HoZn3 (Pnma), (100) face, top layer Zn, then Zn by r²SCAN -> perpendicular relaxation of the outermost zinc atoms away from the slab's central plane -0.25 angstrom
wurtzite gallium nitride, Al–As complex (Al_Ga–As_N) by r²SCAN -> (+1/+2) charge transition level above the VBM -0.35 eV, (0/+1) charge transition level above the VBM 0.08 eV
beta-strontium cyanamide (R-3m), O-for-N substitution, at the chemical potential limit most favorable to the defect by r2SCAN with HSE06 band edges -> defect formation enthalpy with the Fermi energy at midgap 1.61 eV
TbNiAl2 (Cmcm), (001) face, top layer Al, then TbNi by r²SCAN -> isotropic surface stress f (tensile positive) 1.2 N/m
wurtzite aluminum arsenide (P6_3mc), O-for-As substitution, at the chemical potential limit most favorable to the defect by r2SCAN with HSE06 band edges -> defect formation enthalpy with the Fermi energy at midgap 2.90 eV
Bi2Te2O5(TeO3)2 (P21/c), Bi vacancy, site 4e at 0.14 0.12 0.08, in the growth that favours it most by r2SCAN with HSE06 band edges -> defect formation enthalpy with the Fermi energy at midgap 1.53 eV
potassium hexafluoroarsenate (KAsF6) (R-3), (11-20) face, top layer F, then F and F by r²SCAN -> E − E_VBM of occupied surface states 0.13 eV, isotropic surface stress f (tensile positive) 0.2 N/m
Mg2CdZnSe4 (I-42m), Se vacancy, at the chemical potential limit most favorable to the defect by r2SCAN+rVV10 with HSE06 band edges -> defect formation enthalpy with the Fermi energy at midgap 2.19 eV
rhombohedral silver bismuth selenide (R-3m), Ag vacancy, at the chemical potential limit most favorable to the defect by r2SCAN with HSE06 band edges -> defect formation enthalpy with the Fermi energy at midgap -0.15 eV
alpha-Si3N4 (P31c), Ga on Si's site, site 6c at 0.09 0.83 0.29 by HSE06 (remark: further charges may be stable) -> PL band width W(300 K) for electron capture by the 0 state 0.65 eV
BaBi2O4 (C2/m), K-for-Ba substitution by HSE06 (remark: further charges may be stable) -> (−1/0) charge transition level above the VBM 0.54 eV, (−1/0) charge transition level below the CBM 3.18 eV
ZnFeSnO4 (Imma), (011) face, top layer Zn, then 3 O by r²SCAN -> work function Φ 4.51 eV
Mg2B2O5 (P-1), interstitial H by DD-RSH-CAM -> (−1/+1) charge transition level above the VBM 6.19 eV, (−1/+1) charge transition level below the CBM 3.52 eV
CH3N5OZn (Pbcm) by r2SCAN+rVV10 -> computed energy band gap of an isolated layer 4.00 eV, computed minimum direct band gap of the monolayer 4.00 eV
germanium-I, P–P complex (P_Ge–P_Ge) by r²SCAN -> E_bind (positive if bound) for P_Ge^{•} + P_Ge^{•} -> (P_Ge-P_Ge)^{••} -0.64 eV
Ca6GaN5 (P63/mcm), (10-11) surface, ending in CaN over Ca, from the bulk band edges by r²SCAN -> E_vac − E_CBM 2.51 eV
Ba3Zr2MoO9 (C2/m), (20-1) face, top layer Zr2MoO6, then Ba3O3, from the bulk band edges by r2SCAN+U -> ionization potential 4.37 eV
Ba8Rh3Ag (R-3m) by r2SCAN+rVV10 -> relaxation strain of the exfoliated layer -0.5 %, repeat distance per layer in the bulk 7.07 angstrom, d_min (interlayer, atom to atom) 4.54 angstrom
CsTa(PO4)2 (C2/m), (101) face, top layer O, then O and 2 O, from the bulk band edges by HSE06 -> E_vac − E_CBM 3.70 eV
Y(SH)2I (P2_1/m) by HSE06 -> computed energy band gap of an isolated layer 3.30 eV
Sr8Co8O23 (I4mm), neutral O vacancy, 8c site (0.12, 0.12, 0.71), under O-rich conditions by r2SCAN+U -> E_f -0.06 eV
HgZnTe2 (P-4m2), Nd-for-Hg substitution, at the chemical potential limit most favorable to the defect by r2SCAN+rVV10 with HSE06 band edges -> defect formation energy at the valence band maximum (q = +1) 1.16 eV, defect formation energy at the valence band maximum (q = 0) 2.13 eV, defect formation energy at the valence band maximum (q = -1) 3.46 eV
Ga(SO4)F (C2/c), (001) face, top layer half a plane of Ga, then O by r²SCAN -> perpendicular relaxation of the outermost gallium atoms away from the slab's central plane -1.65 angstrom
PZT 25/75 (Pb4ZrTi3O12) (I4mm) by r²SCAN -> formation energy -2.58 eV per atom
Al2Te2Se (Imm2), (010) face, top layer AlTe, then Se, from the bulk band edges by r2SCAN+rVV10 -> ionization potential 6.03 eV
SrZnAsF (P4/nmm), (102) face, top layer ZnF, then As by r²SCAN -> E − E_VBM of occupied surface states 0.19 eV, isotropic surface stress f (tensile positive) 0.9 N/m
CaInAlS4 (Cmcm), (001) face, top layer half a plane of Ca, then S, from the bulk band edges by HSE06 -> ionization potential 5.35 eV
Y2CoMnO6 (P2_1/c), Co and Mn on each other's sites, charge: 0 by r2SCAN+U -> ΔE for site exchange of a nearby atom pair 1.16 eV
CaMg5As4 (P-3m1), (10-10) surface, ending in half a plane of CaMg over Mg2As2 by r²SCAN -> energy of the lowest unoccupied surface state below the CBM 0.24 eV, isotropic surface stress f (tensile positive) -0.8 N/m
strontium orthogermanate (Sr2GeO4) (Fddd), C-for-O substitution, at the chemical potential limit most favorable to the defect by r2SCAN with HSE06 band edges (remark: further charges may be stable) -> defect formation enthalpy with the Fermi energy at midgap 4.24 eV
Sr6Ge5N2 (Pmmn), (011) face, top layer Sr, then Ge by r²SCAN -> perpendicular relaxation of the outermost strontium atoms away from the slab's central plane 0.02 angstrom
CaBiS2F (P4/nmm) by r2SCAN+rVV10 -> exfoliation energy (E_exf) 34.4 meV/Å², exfoliation energy per atom 53 meV/atom, depth of the monolayer valence band maximum below the vacuum level 5.03 eV, electron affinity of an isolated layer 4.05 eV